Calculated properties

Q: What does r2SCAN+U+rVV10 give for monoclinic TiBa2OF6 in C2/m (remark: or more)?
A: The heaviest principal electron mass is 50 mₑ, the m_h* along the lightest direction is 50.00 mₑ and the effective hole mass m_h* along the direction of largest mass is 50 mₑ.